Computed values

| compound | space group | functional | result |
|---|---|---|---|
| trigonal BaAs2O6 | No. 162 | r2SCAN | electron band mass 0.49 mₑ |
| orthorhombic Sr3Cu2Al9 | No. 71 | r2SCAN | theoretical bandgap energy 0.00 eV |
| In3Ga8 | Immm | r2SCAN | unscreened Drude plasma frequency ħω_p 6.82 eV; smallest principal value of unscreened ħω_p 5.58 eV; lowest-energy plasmon 12.84 eV; plasmonic FOM (−Re ε/Im ε) at 633 nm 0.68; solar absorptance αs (opaque) 21 %; luminous transmittance T_lum for a 10 nm thin film 10 % |
| monoclinic V2Mo | No. 12 | r2SCAN | resistivity–mean free path product along the worst axis 7.75 ×10⁻¹⁶ Ω m² |